{"formula": "Ca3Cr2Ti3O12", "sg": "Ia-3d", "xc": "r2SCAN+U", "principal EFG component Vzz at the Ca site [×10²¹ V/m²]": -1.66, "EFG asymmetry parameter η at the Ca site": 0.88, "absolute value of the nuclear quadrupole coupling constant of calcium [MHz]": 1.63, "highest nuclear quadrupole resonance frequency of calcium [MHz]": 0.321, "principal EFG component Vzz at the Cr site [×10²¹ V/m²]": -0.58, "EFG asymmetry parameter η at the Cr site": 0.02}
{"formula": "Rb3Bi3UTe8", "sg": "R-3m", "xc": "r2SCAN+rVV10", "principal EFG component Vzz at the Rb site [×10²¹ V/m²]": -3.22, "EFG asymmetry parameter η at the Rb site": 0.39, "absolute value of the nuclear quadrupole coupling constant of rubidium [MHz]": 10.4, "highest nuclear quadrupole resonance frequency of rubidium [MHz]": 5.32, "principal EFG component Vzz at the Bi site [×10²¹ V/m²]": 9.08, "EFG asymmetry parameter η at the Bi site": 0.59}
{"formula": "FrKSe5", "sg": "Cm", "xc": "r2SCAN+rVV10", "principal EFG component Vzz at the Fr site [×10²¹ V/m²]": 13.6, "EFG asymmetry parameter η at the Fr site": 0.88, "principal EFG component Vzz at the K site [×10²¹ V/m²]": 1.26, "EFG asymmetry parameter η at the K site": 0.97, "absolute value of the nuclear quadrupole coupling constant of potassium [MHz]": 1.84, "highest nuclear quadrupole resonance frequency of potassium [MHz]": 1.05}
{"formula": "Fe4Pd5Cu", "sg": "P4/mmm", "xc": "r2SCAN meta-GGA", "principal EFG component Vzz at the Cu site [×10²¹ V/m²]": -0.65, "EFG asymmetry parameter η at the Cu site": 0.00, "absolute value of the nuclear quadrupole coupling constant of copper [MHz]": 3.43, "highest nuclear quadrupole resonance frequency of copper [MHz]": 1.72}
{"formula": "La2Pd6GeB", "sg": "R-3m", "xc": "r2SCAN meta-GGA", "principal EFG component Vzz at the B site [×10²¹ V/m²]": -0.08, "EFG asymmetry parameter η at the B site": 0.00, "absolute value of the nuclear quadrupole coupling constant of boron [MHz]": 0.083, "highest nuclear quadrupole resonance frequency of boron [MHz]": 0.042}
{"formula": "Gd2CBr", "sg": "P63/mmc", "xc": "r2SCAN meta-GGA", "principal EFG component Vzz at the Br site [×10²¹ V/m²]": 9.26, "EFG asymmetry parameter η at the Br site": 0.00, "absolute value of the nuclear quadrupole coupling constant of bromine [MHz]": 69.1, "highest nuclear quadrupole resonance frequency of bromine [MHz]": 34.6}
{"formula": "Ca2PdNbO6", "sg": "P21/m", "xc": "r2SCAN meta-GGA", "principal EFG component Vzz at the Nb site [×10²¹ V/m²]": -5.96, "EFG asymmetry parameter η at the Nb site": 0.61, "absolute value of the nuclear quadrupole coupling constant of niobium [MHz]": 46.2, "highest nuclear quadrupole resonance frequency of niobium [MHz]": 7.46}
{"formula": "Pd4In3Ga4", "sg": "Immm", "xc": "r2SCAN meta-GGA", "principal EFG component Vzz at the Ga site [×10²¹ V/m²]": -5.86, "EFG asymmetry parameter η at the Ga site": 0.14, "absolute value of the nuclear quadrupole coupling constant of gallium [MHz]": 24.2, "highest nuclear quadrupole resonance frequency of gallium [MHz]": 12.2}
{"formula": "Ti2Ni2Rh2GaAl", "sg": "P-4m2", "xc": "r2SCAN meta-GGA", "principal EFG component Vzz at the Ga site [×10²¹ V/m²]": 1.75, "EFG asymmetry parameter η at the Ga site": 0.00, "absolute value of the nuclear quadrupole coupling constant of gallium [MHz]": 7.23, "highest nuclear quadrupole resonance frequency of gallium [MHz]": 3.61, "principal EFG component Vzz at the Al site [×10²¹ V/m²]": 0.27, "EFG asymmetry parameter η at the Al site": 0.00}
{"formula": "La2O2Te", "sg": "P6_3/mmc", "xc": "r2SCAN meta-GGA", "principal EFG component Vzz at the La site [×10²¹ V/m²]": -4.41, "EFG asymmetry parameter η at the La site": 0.00, "absolute value of the nuclear quadrupole coupling constant of lanthanum [MHz]": 22.0, "highest nuclear quadrupole resonance frequency of lanthanum [MHz]": 4.70, "principal EFG component Vzz at the O site [×10²¹ V/m²]": -1.64, "EFG asymmetry parameter η at the O site": 0.00}
{"formula": "La4Te3S4", "sg": "C2/m", "xc": "r2SCAN+rVV10", "principal EFG component Vzz at the La site [×10²¹ V/m²]": 5.22, "EFG asymmetry parameter η at the La site": 0.25, "absolute value of the nuclear quadrupole coupling constant of lanthanum [MHz]": 26.0, "highest nuclear quadrupole resonance frequency of lanthanum [MHz]": 5.54}
{"formula": "Rb3AuBi2", "sg": "C2/c", "xc": "r2SCAN+rVV10", "principal EFG component Vzz at the Bi site [×10²¹ V/m²]": 74.4, "EFG asymmetry parameter η at the Bi site": 0.98, "absolute value of the nuclear quadrupole coupling constant of bismuth [MHz]": 759, "highest nuclear quadrupole resonance frequency of bismuth [MHz]": 116}
{"formula": "HfFe4As2", "sg": "P4_2/mnm", "xc": "r2SCAN meta-GGA", "principal EFG component Vzz at the As site [×10²¹ V/m²]": -1.41, "EFG asymmetry parameter η at the As site": 0.39, "absolute value of the nuclear quadrupole coupling constant of arsenic [MHz]": 10.6, "highest nuclear quadrupole resonance frequency of arsenic [MHz]": 5.42}
{"formula": "SrLa4Pd4", "sg": "I4/m", "xc": "r2SCAN meta-GGA", "principal EFG component Vzz at the Sr site [×10²¹ V/m²]": 7.65, "EFG asymmetry parameter η at the Sr site": 0.00, "absolute value of the nuclear quadrupole coupling constant of strontium [MHz]": 56.4, "highest nuclear quadrupole resonance frequency of strontium [MHz]": 9.40, "principal EFG component Vzz at the La site [×10²¹ V/m²]": 4.43, "EFG asymmetry parameter η at the La site": 0.01}
{"formula": "Cs2TlLaBr6", "sg": "P2_1/c", "xc": "r2SCAN+rVV10", "principal EFG component Vzz at the La site [×10²¹ V/m²]": 2.39, "EFG asymmetry parameter η at the La site": 0.53, "absolute value of the nuclear quadrupole coupling constant of lanthanum [MHz]": 11.9, "highest nuclear quadrupole resonance frequency of lanthanum [MHz]": 2.48}
{"formula": "La6SeS5", "sg": "C2/m", "xc": "r2SCAN+rVV10", "principal EFG component Vzz at the Se site [×10²¹ V/m²]": -0.33, "EFG asymmetry parameter η at the Se site": 0.10}